First-principles data

TaNbN [P31m]; r2SCAN; a-axis length 5.294 angstrom; c 4.959 angstrom; ρ_calc 11.91 g/cm3; ⟨dNN⟩ 2.151 angstrom